Computed values

VSnPtSe₆ (vanadium tin platinum selenide) (Cm); HSE06+D3(BJ) (remark: doubtful: it includes the strain energy of another functional's geometry); ΔE_f -0.54 eV atom⁻¹
CuAg₂O (copper silver oxide) (C2/m); BEEF-vdW; ΔE_f -0.13 eV atom⁻¹
CuCd₂InS₄ (copper cadmium indium sulfide) (I4̄2m); PET-OMat-S (machine-learned potential); ΔE_f -0.56 eV atom⁻¹
rocksalt InAs; PBEsol+D3(BJ) (remark: doubtful: it includes the strain energy of another functional's geometry); ΔE_f -0.06 eV atom⁻¹; vs experiment: InAs (F-43m): formation enthalpy -58.6 kJ/mol (298 K)
Cu₃AgBi₂O₈ (copper silver bismuth oxide) (P1̄); PBEsol; ΔE_f -0.78 eV atom⁻¹
Y-Pd-In compound Y₃PdIn₅ (P6̄2m); HSE06 (remark: doubtful: it includes the strain energy of another functional's geometry); ΔE_f -0.75 eV atom⁻¹
Au-Zn-Cu compound Au₃Zn₇Cu (Cm); HSE06; ΔE_f -0.19 eV atom⁻¹
AlGaBi₂O₈ (aluminum gallium bismuth oxide) (Immm); HSE06; ΔE_f -1.46 eV atom⁻¹
Cd₃SSeTe (Imm2); r²SCAN; ΔE_f -0.68 eV atom⁻¹
Mg₂HfTiO₆ (magnesium hafnium titanium oxide) (R3); SevenNet-0+D3(BJ) (machine-learned potential); ΔE_f -3.16 eV atom⁻¹
V-Mo compound V₃Mo₂ (R3̄m); PET-MAD-S 1.6 (machine-learned potential); ΔE_f -0.15 eV atom⁻¹
CsRbO (cesium rubidium oxide) (R3m); r²SCAN (remark: doubtful: it relaxed to a cell whose proportions differ from the given one's by over 8%); ΔE_f -1.10 eV atom⁻¹